DFT results

- tetragonal LaTi2Ir2 (I4/mmm): r²SCAN elastic constant (C11) 190 GPa, elastic constant (C12) 125 GPa, elastic constant (C13) 117 GPa, elastic constant (C33) 184 GPa, elastic constant (C44) 26.0 GPa, elastic constant (C66) 41.4 GPa